DFT results

compound; symmetry; case; method; remark; result
tetragonal MnHfSnO6; P42nm, no. 102; -; r2SCAN+U and HSE06; -; highest infrared-active longitudinal optical mode frequency 762 cm⁻¹
rhombohedral Zn3Al2Te6; R3, no. 146; -; r2SCAN and r2SCAN+rVV10; -; highest infrared-active longitudinal optical mode frequency 324 cm⁻¹
tetragonal Pt2CuIn; P4/mmm, no. 123; p-type carriers; r2SCAN + SOC; The undoped crystal's own electrons and holes change the coefficient by 10 μV/K or more up to 10²¹ per cm³ at 300 K, up to 10²¹ at 600 K and up to 10²¹ at 900 K, and the second set's often at heavier doping and lower temperature too. Those values hang on the overlap, and on giving electrons and holes the same relaxation time; "600 K Seebeck coefficient when doped to 1e+18 carriers per cubic centimeter 1 μV K⁻¹; 600 K Seebeck coefficient when doped to 1e+19 carriers per cubic centimeter 1 μV K⁻¹; 600 K Seebeck coefficient when doped to 1e+20 carriers per cubic centimeter 1 μV K⁻¹; 600 K Seebeck coefficient when doped to 1e+21 carriers per cubic centimeter 1 μV K⁻¹"
Bi2Hg3S2Cl8; C2/m; at 300 K; r2SCAN+rVV10; -; "lattice thermal conductivity κL 0.80 W/(m·K); monoisotopic lattice thermal conductivity 0.80 W/(m·K); κph with boundary scattering for 100 nm grains 0.67 W/(m·K); phonon thermal diffusivity 0.54 mm²/s; CV 1.48 MJ/(m³ K); heat-capacity-weighted anharmonic linewidth-to-frequency ratio in percent 6.4"
tetragonal ZnIn2SnSb4; I-42m, no. 121; p-type carriers; r2SCAN + SOC; The undoped crystal's own electrons and holes change the coefficient by 10 μV/K or more up to 10¹⁹ per cm³ at 300 K, up to 10¹⁹ at 600 K and up to 10²⁰ at 900 K, and the second set's often at heavier doping and lower temperature too. Those values, of which some even have their sign reversed, hang on the gap, and on giving electrons and holes the same relaxation time. r2SCAN usually makes a gap too narrow. HSE06 gives these bands a gap of 0.22 eV; "300 K Seebeck coefficient when doped to 1e+18 carriers per cubic centimeter 30 μV K⁻¹; 300 K Seebeck coefficient when doped to 1e+19 carriers per cubic centimeter 184 μV K⁻¹; 300 K Seebeck coefficient when doped to 1e+20 carriers per cubic centimeter 69 μV K⁻¹"
rhombohedral Y6PtO12; R-3, no. 148; -; r2SCAN; -; "Y RMS displacement per axis at 298 K 0.068 angstrom; Pt RMS displacement per axis at 298 K 0.054 angstrom; O RMS displacement per axis at 298 K 0.081 angstrom"
orthorhombic TaIrSi; Pnma, no. 62; -; HSE06 + SOC; -; "ni at 300 K 6e+20 per cm³; ni at 600 K 6.8e+20 per cm³; ni at 900 K 7.9e+20 per cm³"
AsSeS; C2/m; -; HSE06 + SOC; -; "S_undoped(600 K) with DOS scattering -558 μV K⁻¹; S_undoped(900 K) with DOS scattering -392 μV K⁻¹"
triclinic Ba3SrCa2W2O12; P1, no. 1; -; HSE06; -; "electronic part of the relative permittivity (εel) 3.93; refractive index (RI) 1.98; optical anisotropy Δn 0.007; electronic zero-frequency reflectivity R(0) 0.109; electronic polarizability 34.5 Å³ per formula unit"
Lu2Ge2O7; C2/m; electrons; r2SCAN + SOC; -; "300 K Seebeck coefficient when doped to 1e+18 carriers per cubic centimeter -380 μV K⁻¹; 300 K Seebeck coefficient when doped to 1e+19 carriers per cubic centimeter -192 μV K⁻¹; 300 K Seebeck coefficient when doped to 1e+20 carriers per cubic centimeter -58 μV K⁻¹"
GaMoO4; I41md; -; r2SCAN+U and HSE06; -; "electronic part of the relative permittivity (εel) 5.30; ionic dielectric constant 21.7; refractive index (RI) 2.30; optical anisotropy Δn 0.071; electronic zero-frequency reflectivity R(0) 0.156; electronic polarizability 8.96 Å³ per formula unit"
trigonal CaCu2S2; P-3m1, no. 164; -; r2SCAN + SOC; -; intrinsic σ/τ at 900 K 0.00029 ×10¹⁸ per Ω m s